When Ag1 Br3 Cd1 (space group P2₁/m, #11) is calculated with HSE06 hybrid DFT, the computed minimum vertical gap between the valence and conduction bands is 2.78 eV and the computed SOC-corrected band gap is 2.65 eV. When BaAuSbSe3 (space group P21/m) is calculated with r2SCAN+rVV10, the electron m* (∥ b) is 0.15 m_0, the effective electron mass at 2° to the a direction is 0.43 m_0 and the effective mass of electrons at an angle of 2° to the normal of the ab plane is 6.1 m_0. We ran r2SCAN+rVV10 on Cs2 O2 Sn1 (space group P2₁2₁2₁, #19) and found that its mean atoms-in-molecules (AIM) basin volume for Cs is 35.2 Å^3, its mean atoms-in-molecules (AIM) basin volume for Sn is 29.4 Å^3 and its mean atoms-in-molecules (AIM) basin volume for O is 17.1 Å^3. When Ca3 Pt1 (space group Cmcm, #63) is calculated with r2SCAN+rVV10, the maximum ρλ over the transport axes is 48.8 ×10⁻¹⁶ Ω m². We ran r2SCAN meta-GGA on Ba2Pd3Ag (space group R-3m) and found that its mean atoms-in-molecules (AIM) basin volume for Ba is 24.0 Å^3, its mean atoms-in-molecules (AIM) basin volume for Pd is 21.9 Å^3 and its mean atoms-in-molecules (AIM) basin volume for Ag is 20.6 Å^3. We ran r2SCAN+U on Cs1 Cu1 O8 Ru2 (space group R3̄, #148) and found that its plasma frequency is 0.68 eV, its root mean square (RMS) electron velocity on the Fermi surface is 1.01 ×10⁵ m/s, its ρ_0λ product is 124 ×10⁻¹⁶ Ω m², its smallest intraband plasma frequency is 0.33 eV, its highest plasma frequency ω_p in any direction is 0.80 eV and its figure of merit ρλ along the optimal transport axis is 94.6 ×10⁻¹⁶ Ω m². When Cd1 Gd1 Pd1 (space group P6̄2m, #189) is calculated with r2SCAN meta-GGA (remark: metallic, and in good metals electrons carry most of the heat), the B/G ratio is 3.29, the speed of sound (longitudinal) is 3.60 km/s, the transverse sound velocity is 1.67 km/s, the average sound velocity is 1.88 km/s, the Debye temperature is 200 K and the theoretical minimum κ_L is 0.49 W/m-K. When Ge2 S3 Sc6 Te1 (space group C2/m, #12) is calculated with r2SCAN meta-GGA, the avg. Im ε_inter for λ from 800 to 2500 nm is 12. When Pr2 Zn17 (space group R3̄m, #166) is calculated with r2SCAN meta-GGA, the imaginary part of the interband dielectric function at 3 eV is 22 and the imaginary part of the interband dielectric function at 5 eV is 5.5. When Ge4 Hf3 Y2 (space group P4₁2₁2, #92) is calculated with r2SCAN meta-GGA, the formation energy per atom is -0.90 eV per atom. We ran r2SCAN+rVV10 shifted to the HSE06 gap on Ca1 Ga6 Te10 (space group C2, #5) and found that its refractive index at 589 nm for light polarized at 32° to a is 3.31, its refractive index along the b axis at 589 nm is 3.38 and its 589 nm refractive index for polarization 32° off the c-axis is 3.41. When Au5 Ga2 Sn2 (space group C2/m, #12) is calculated with r2SCAN meta-GGA, the nearest-neighbour bond length d(Au–Ga) is 2.59 angstrom and the nearest-neighbour bond length d(Au–Sn) is 2.81 angstrom. When CsCd3Br7 (space group C2/m) is calculated with r2SCAN+rVV10, the density of states effective mass for electrons is 0.33 m_0, the effective density of states at the conduction band edge at 300 K is 4.8e+18 cm^-3, the splitting between the lowest and second-lowest conduction bands is 1.84 eV, the hole eff. mass is 1.4 m_0, the hole DOS effective mass is 2.2 m_0 and the N_V (300 K) is 8.2e+19 cm^-3. When Sc4Cd3Al (space group P4/mmm) is calculated with r2SCAN meta-GGA, the formation energy per atom is -0.36 eV per atom. When PtGaF6 (space group P-1) is calculated with r2SCAN meta-GGA, the largest sphere-integrated spin magnetic moment is 0.56 Bohr magnetons. We ran r2SCAN meta-GGA on Au1 Cu1 Pt1 (space group Cmcm, #63) and found that its energy width ΔE of the hyperbolic window is 0.00 eV and its avg. Im ε_inter for λ from 800 to 2500 nm is 29. We ran r2SCAN+rVV10 on Br2 Cl1 Cs1 Cu1 (space group I4/mmm, #139) and found that its density of states effective mass for electrons is 1.9 m_0, its effective density of states at the conduction band edge at 300 K is 6.5e+19 cm^-3, its splitting between the lowest and second-lowest conduction bands is 4.03 eV, its hole eff. mass is 0.32 m_0, its hole DOS effective mass is 1.6 m_0 and its N_V (300 K) is 5.3e+19 cm^-3. We ran r2SCAN meta-GGA on RaSrEuSbO6 (space group C2/c) and found that its cell volume per atom is 15.2 Å³/atom. When Gd2CuO4 (space group Cmce) is calculated with r2SCAN meta-GGA, the mean atoms-in-molecules (AIM) basin volume for Gd is 14.1 Å^3, the mean atoms-in-molecules (AIM) basin volume for Cu is 11.8 Å^3 and the mean atoms-in-molecules (AIM) basin volume for O is 12.6 Å^3. When Al1 Bi1 S5 Sr2 (space group Cmc2₁, #36) is calculated with r2SCAN meta-GGA, the cell volume per atom is 24.6 Å³/atom. We ran r2SCAN meta-GGA on As2 Mn1 Zr6 (space group P6̄2m, #189) and found that its Zr 4d PDOS at E_F (states/eV/Zr atom) is 0.70, its Mn 3d PDOS at E_F (states/eV/Mn atom) is 0.50, its As 4s PDOS at E_F (states/eV/As atom) is 0.005 and its As 4p PDOS at E_F (states/eV/As atom) is 0.073. When Ag1 Sn1 Ti2 (space group P4/mmm, #123) is calculated with r2SCAN meta-GGA, the zz component of the Ti electric-field-gradient tensor in its principal axis system is -2.66 ×10²¹ V/m², the EFG asymmetry (Ti) is 0.21, the abs(C_Q) for Ti is 15.9 MHz, the highest NQR transition frequency for Ti is 3.39 MHz, the zz component of the Ag electric-field-gradient tensor in its principal axis system is -11.1 ×10²¹ V/m² and the EFG asymmetry (Ag) is 0.00. We ran r2SCAN meta-GGA on MgBeH4 (space group I41/amd) and found that its mean atoms-in-molecules (AIM) basin volume for Mg is 5.5 Å^3, its mean atoms-in-molecules (AIM) basin volume for Be is 2.0 Å^3 and its mean atoms-in-molecules (AIM) basin volume for H is 10.4 Å^3. We ran r2SCAN meta-GGA on B3 Co1 Ta1 (space group Cmcm, #63) and found that its zz component of the Ta electric-field-gradient tensor in its principal axis system is -7.66 ×10²¹ V/m², its EFG asymmetry (Ta) is 0.95, its abs(C_Q) for Ta is 587 MHz, its highest NQR transition frequency for Ta is 114 MHz, its zz component of the Co electric-field-gradient tensor in its principal axis system is 2.99 ×10²¹ V/m² and its EFG asymmetry (Co) is 0.35.